DFT results

NiCu2Zn5 [I4/mmm] | r2SCAN+rVV10 | elongation of the equilibrium shape 1 | flatness of the equilibrium shape 1.01 | mean surface energy of the equilibrium shape 1.536 J/m² | formation energy of a 5 nm particle 0.014 eV per atom | sphericity of the equilibrium shape 0.94
Gd11Al20SbO48 [F222] | HSE06 | calculated least direct gap 4.55 eV | calculated band gap with spin-orbit coupling 4.45 eV
BaCaPb [Pnma], (100) surface | band alignment in G0W0 (on r2SCAN's bands) (remark: about 0.6 eV more on a face of like energy) | ionisation energy by G0W0 2.57 eV | electron affinity by G0W0 at the most stable face 1.88 eV
Na2Sn2Se3 [I2_13] | r2SCAN+rVV10 | energy of the cheapest swap of two unlike atoms 0.09 eV
orthorhombic SiP [Cmc21] | r2SCAN+rVV10 | energy of formation -0.17 eV per atom [measured: formation enthalpy -15 kcal/mol]
Pb5S2Br6 [C2/m], (201) surface | r2SCAN | adsorption energy of whole H2S in r2SCAN -0.37 eV
distorted infinite-layer CaFeO2 | r2SCAN | shear modulus 44 GPa | Young's modulus 115 GPa
Cd32Be7AuTe40 [I-4] | r2SCAN+rVV10 | density 5.83 g/cm³ | energy above competing phases 23 meV/atom | cohesive energy 2.64 eV/atom | states at Fermi level 0.12 per eV per atom